Simulation summary

HSE06 hybrid DFT run on interstitial oxygen near the interface between amorphous SiO2 and the underlying amorphous InGaZnO4, 0.4 Å into the amorphous InGaZnO4 from interface 2, bonded to 1 O + 1 Si at charge +1, bonded to 1 Si + 1 Zn at charge -2 (remark: one site in one model; shallow levels aren't counted; the defect moves or rebonds away from this site) finished: stable charge state at the a-InGaZnO4 VBM = 1 e, q at EF = E_CBM of amorphous InGaZnO4 = -2 e